First-principles data

In experiments on unstrained MgSe (rock salt, Fm-3m), the refractive index is 2.44 (at 589 nm).
Q: What does G0W0+BSE give for zincblende magnesium selenide (F-43m) (+1.5% (111) biaxial strain)?
A: The refractive index n at 589 nm with electron-hole interaction is 2.229.

Q: What does HSE06+BSE give for AlB3N4 (Pm) (-1.5% uniaxial strain along [001], other dimensions held)?
A: The refractive index n at 589 nm with electron-hole interaction is 2.346.

Q: What does HSE06+BSE give for AlSiCN (P3m1) (-2.4% (0001) biaxial strain)?
A: The refractive index n at 589 nm with electron-hole interaction is 2.488.

Task: estimate the HSE06+BSE result for Ba2SrPbS4 (P2/m).
Answer: refractive index n at 589 nm with electron-hole interaction 2.709